First-principles data

amorphous HfO2 with a surface F density of 6.7 nm⁻², bis(ethylcyclopentadienyl)ruthenium adsorbed on a full inhibitor layer of aniline (bound by aniline → aniline*; 3.3 per nm²), less one molecule per cell,, 1.19 nm² supercell, gas pressure 10 Pa by transition-state theory on ωB97M-V//r2SCAN+rVV10 (remark: not checked against measurements; one patch of a glass that a learned potential made; the slab has a lower form; with estimated vibrations) → log10 of the equilibrium fractional coverage by the intact molecule at 250 °C, ignoring reactions -3.3